Simulation summary

We ran r2SCAN on an Ir atom dissolved interstitially in amorphous SrTiO3 (net charge +3, mean of per-cell minimum-energy sites) (remark: this method missed its lab check; a learned potential made the glass) and found that its distance from Ir to its nearest neighbor is 1.94 Å.